Q: What does rev-vdW-DF2 give for an ordered monolayer of the thiol C6HF5S (R-SH → RS* + H*, R = pentafluorophenyl, H* on a surface anion) on bare GaN(10-10) (3.04 molecules per nm², 1 per cell)?
A: The ⟨N$_{bonds}$⟩ (molecule–surface) is 1 per molecule and the S_ads–Ga_surf bond distance is 2.33 Å.

Q: What does rev-vdW-DF2 give for an ordered monolayer of the carboxylic acid C13H10O2 (R-COOH → RCOO* + ½ H2, R = biphenyl-4-yl) on adsorbate-free Rh(111) surface (4.6 molecules per nm², 2 per cell)?
A: The ⟨N$_{bonds}$⟩ (molecule–surface) is 2 per molecule and the mean O_ads–Rh_surf bond length is 2.08 Å.

Q: What does rev-vdW-DF2 give for an ordered monolayer of the amine C6H7N (R-NH2 → RNH2*, R = phenyl) on bare Au(111) (3.43 molecules per nm², 1 per cell) (remark: without the herringbone reconstruction)?
A: The ⟨N$_{bonds}$⟩ (molecule–surface) is 1 per molecule and the N_ads–Au_surf bond distance is 2.52 Å.

Q: What does rev-vdW-DF2 give for an ordered monolayer of the thiol C6H6S (R-SH → RS* + H*, R = phenyl, H* on a surface anion) on TiO$_{2}$(101) (anatase, clean surface) (5.17 molecules per nm², 2 per cell) (remark: not every molecule is bonded to the surface; protons moved, so the layer isn't quite the equation's product)?
A: The ⟨N$_{bonds}$⟩ (molecule–surface) is 0.5 per molecule and the S_ads–Ti_surf bond distance is 2.38 Å.

Task: estimate the rev-vdW-DF2 result for an ordered monolayer of the thiol C6H6S (R-SH → RS* + ½ H2, R = phenyl) on pristine TiC(100) (4.29 molecules per nm², 2 per cell).
Answer: ⟨N$_{bonds}$⟩ (molecule–surface) 2.5 per molecule, mean S_ads–Ti_surf bond length 2.57 Å and S_ads–C_surf bond distance 1.81 Å

Q: What does rev-vdW-DF2 give for an ordered monolayer of the carboxylic acid C7HF5O2 (R-COOH → RCOO* + H*, R = pentafluorophenyl, H* on a surface anion) on clean wz-ZnO(10-10) surface (3.98 molecules per nm², 2 per cell)?
A: The ⟨N$_{bonds}$⟩ (molecule–surface) is 1.5 per molecule and the mean O_ads–Zn_surf bond length is 1.97 Å.

Q: What does rev-vdW-DF2 give for an ordered monolayer of the phosphonic acid C10H6F17O3P (R-PO(OH)2 → RPO3H* + ½ H2, R = 1H,1H,2H,2H-perfluorodecyl) on adsorbate-free Cu(111) surface (2.6 molecules per nm², 1 per cell)?
A: The ⟨N$_{bonds}$⟩ (molecule–surface) is 2 per molecule and the mean O_ads–Cu_surf bond length is 2.00 Å.

Task: estimate the rev-vdW-DF2 result for an ordered monolayer of the carboxylic acid C8H8O2 (R-COOH → RCOO* + ½ H2, R = benzyl) on bare Ru(0001) (3.17 molecules per nm², 1 per cell).
Answer: ⟨N$_{bonds}$⟩ (molecule–surface) 2 per molecule and mean O_ads–Ru_surf bond length 2.09 Å

Task: estimate the rev-vdW-DF2 result for an ordered monolayer of the thiol C6HF5S (R-SH → RS* + ½ H2, R = pentafluorophenyl) on bare W(110) (3.54 molecules per nm², 2 per cell) (remark: a packing with broken molecules is lower, so the layer may not last).
Answer: ⟨N$_{bonds}$⟩ (molecule–surface) 3 per molecule and mean S_ads–W_surf bond length 2.48 Å

Q: What does rev-vdW-DF2 give for an ordered monolayer of C6H6O (R-OH → RO* + H*, R = phenyl, H* on a surface anion) on pristine MgO(100) (4.55 molecules per nm², 2 per cell) (remark: protons moved, so the layer isn't quite the equation's product)?
A: The ⟨N$_{bonds}$⟩ (molecule–surface) is 1 per molecule and the mean O_ads–Mg_surf bond length is 2.08 Å.